We ran r²SCAN+rVV10 on the reaction Ge-O + HCl → Ge-Cl + H-O of one molecule with one Ge-O bond in a-GeO₂ (in the final state of the reaction at Ge in 4-fold O coordination, cleaving a typical 1.74 Å bond to O that linked 2 Ge at an angle of 127°) (remark: a learned potential made the glass; the attacked bond doesn't fully break) and found that its Bader charge on Ge at the site of attack is 2.43 e, its net Bader charge on the departing O is -1.26 e, its partial charge (Bader) on the molecule's Cl is -0.57 e and its net atomic charge of the transferred H from Bader analysis is 0.67 e.
We ran r²SCAN+rVV10 on the reaction Ge-Se + HF → Ge-F + H-Se of one molecule with one Ge-Se bond in amorphous GeSe (at one 2.37 Å bond picked for a low transition state, with the attacked Ge bonded to 2 Se and 2 Ge, and the leaving Se to 2 Ge at an angle of 113° to the bond, at the transition state) (remark: a learned potential made the glass; other bonds change too; the highest of 2 saddles; the attacked bond doesn't fully break) and found that its Bader charge on Ge at the site of attack is 0.72 e, its net Bader charge on the departing Se is -0.19 e, its partial charge (Bader) on the molecule's F is -0.80 e and its net atomic charge of the transferred H from Bader analysis is 0.00 e.
When the reaction Ge-Se + HCl → Ge-Cl + H-Se of one molecule with one Ge-Se bond in a-GeSe₂ (at the transition state of one 2.4-Å bond, selected as giving a low product energy, whose attacked Ge carries 4 Se and whose leaving Se carries 2 Ge set at 79° to the bond) is calculated with r²SCAN+rVV10 (remark: a learned potential made the glass; the highest of 3 saddles), the Bader charge on Ge at the site of attack is 1.01 e, the net Bader charge on the departing Se is -0.16 e, the partial charge (Bader) on the molecule's Cl is -0.68 e and the net atomic charge of the transferred H from Bader analysis is 0.10 e.
When the reaction Ge-S + HBr → Ge-Br + H-S of one molecule with one Ge-S bond in a-GeS₂ (for one 2.22 Å bond taken as typical, leaving S linking 2 Ge at 106°, attacked Ge 4-fold coordinated by S, before uptake of the gas molecule) is calculated with r²SCAN+rVV10 (remark: a learned potential made the glass), the Bader charge on Ge at the site of attack is 1.41 e and the net Bader charge on the departing S is -0.70 e.